DFT results

At the r2SCAN meta-GGA level, Co$_{5}$Cu$_{2}$Al$_{7}$ in P4/mmm, no. 123 (remark: doubtful: it includes the strain energy of another functional's geometry) shows a formation energy per atom of -0.47 eV atom⁻¹.

At the r2SCAN meta-GGA level, VMoF$_{6}$ in R$\bar{3}$, no. 148 shows a formation energy per atom of -2.92 eV atom⁻¹.

At the RPA@r2SCAN level, SrRhO6Br in P312 shows a formation energy per atom of -0.83 eV atom⁻¹.

At the MS-B86bl level, Ni$_{3}$Au$_{2}$AgPb$_{2}$ in Amm2, no. 38 (remark: doubtful: it includes the strain energy of another functional's geometry) shows a formation energy per atom of 0.22 eV atom⁻¹.

At the r2SCAN meta-GGA level, Ba$_{5}$Sb$_{2}$OTe in P4/mmm, no. 123 shows a formation energy per atom of -1.84 eV atom⁻¹.

At the GGA-PBEsol level, ScAgSi$_{2}$ in P4/nmm, no. 129 shows a formation energy per atom of -0.35 eV atom⁻¹.

According to GGA-PBEsol, a two-dimensional crystal of NpSeO$_{5}$ has a formation energy per atom of -1.85 eV atom⁻¹.

At the r2SCAN+D3(BJ) level, HfTiSe$_{2}$Te$_{2}$ in Cm, no. 8 shows a formation energy per atom of -1.15 eV atom⁻¹.